Simulation summary

| Crystal | Symmetry | System | Theory | Remark | Result |
|---|---|---|---|---|---|
| (11-20) FeCo4Al surface | P3m1 | slab: large | RPBE | - | E_ads(O) from RPBE -0.455 eV |
| (001) ThCr2Si2-type LaCo2Si2 surface | - | - | RPBE | - | E_ads(O) from RPBE -1.83 eV; E_ads(C) from RPBE 2.12 eV; RPBE adsorption energy difference E_ads(C) − E_ads(O) 3.954 eV |
| (011) alpha-Nb2C surface | Pnma | - | RPBE | - | E_ads(O) from RPBE -2.434 eV |
| (110) Nb3Al2N surface | P4132 | slab: large | RPBE | - | E_ads(O) from RPBE -1.955 eV |
| (100) Fe5Ga2Al surface | I4/mmm | - | RPBE | - | E_ads(O) from RPBE -0.422 eV |
| (11-20) Pb4GeTeS4 surface | R3m | - | RPBE | relaxed again to a volume 10% larger than its try's | E_ads(O) from RPBE 0.98 eV |
| (110) In5Bi2Te surface | I4/mcm | - | RPBE | relaxed again to a c axis 10% longer than its try's | E_ads(O) from RPBE 0.76 eV; CO adsorption energy using the revised PBE functional of Hammer, Hansen and Nørskov -0.01 eV; RPBE ΔΔE_ads (O − CO) 0.76 eV |
| CaPd4Au8 | I4/mmm | - | RPBE | +1.02 eV on another face | E_ads(O) from RPBE 1.291 eV |
| Fe8Al | R-3 | (10-11) surface, slab: large | RPBE | - | E_ads(O) from RPBE -0.804 eV |
| (100) Zr2Ta3Ge4 surface | P21/c | - | RPBE | - | E_ads(O) from RPBE -1.62 eV |
| (100) Sc3SbTe2 surface | Immm | slab: large | RPBE | - | E_ads(O) from RPBE -3.011 eV |
| VFe3Al2 | Cmmm | (010) surface | RPBE | - | E_ads(O) from RPBE -1.393 eV |